First-principles data

1. amorphous SiCaYON (26.5 at.% Si, 13.7 at.% Ca, 2.6 at.% Y, 30.3 at.% O and 26.9 at.% N): r2SCAN (remark: a learned potential made the glass) total dielectric constant (electronic + ionic) 9.92
2. amorphous Ge36Sb18Se46: r²SCAN with HSE06's shift (remark: a learned potential made the glass) real part of the refractive index at 1550 nm 3.987
3. amorphous aluminum hafnium titanium oxide (Hf/(Al+Hf+Ti) = 0.19, Ti/(Al+Hf+Ti) = 0.16): r²SCAN with HSE06's shift (remark: a learned potential made the glass) calculated Tauc optical gap 4.42 eV, real part of the refractive index at 633 nm 1.904
4. amorphous AlHfON (31.4 at.% Al, 11.6 at.% Hf, 30.2 at.% O and 26.8 at.% N): r²SCAN with HSE06's shift (remark: a learned potential made the glass) calculated Tauc optical gap 4.07 eV, real part of the refractive index at 633 nm 2.072
5. amorphous Te-Sb-Ge (41 at.% Sb and 5 at.% Ge, balance Te): r²SCAN with HSE06's shift (remark: a learned potential made the glass; this method failed a lab check: Tauc gap, between like materials) calculated Tauc optical gap 0.635 eV
6. amorphous Ni46Fe33B21: r2SCAN (remark: a learned potential made the glass) density ρ 7.897 g/cm3, average coordination number 11.9, average bond length 2.415 Å, per-atom formation energy -0.0334 eV per atom
7. amorphous AlSiBaON (26.1 at.% Al, 12.6 at.% Si, 3.4 at.% Ba, 38.2 at.% O and 19.7 at.% N): r²SCAN with HSE06's shift (remark: a learned potential made the glass) calculated Tauc optical gap 5.02 eV, real part of the refractive index at 633 nm 1.779
8. amorphous silicon barium aluminum oxide (Ba/(Si+Ba+Al) = 0.28, Al/(Si+Ba+Al) = 0.05): r²SCAN with HSE06's shift (remark: a learned potential made the glass) calculated Tauc optical gap 6.41 eV, real part of the refractive index at 633 nm 1.607
9. amorphous Se-Te-As-Ge (25 at.% Te, 22 at.% As and 11 at.% Ge, balance Se): r2SCAN (remark: a learned potential made the glass) total dielectric constant (electronic + ionic) 12.5
10. amorphous ITZO (In:Zn:Sn = 50:28:22): r²SCAN+rVV10 (remark: a learned potential made the glass) density ρ 6.550 g/cm3, E-modulus 103 GPa, average coordination number of the cations 5.31, average bond length 2.103 Å, per-atom formation energy -1.72 eV per atom
11. amorphous Se-Ge-As (27 at.% Ge and 15 at.% As, balance Se): r²SCAN with HSE06's shift (remark: a learned potential made the glass) real part of the refractive index at 1550 nm 2.695
12. amorphous silicon lanthanum zinc oxide (La/(Si+La+Zn) = 0.37, Zn/(Si+La+Zn) = 0.06): r²SCAN with HSE06's shift (remark: a learned potential made the glass) real part of the refractive index at 633 nm 1.744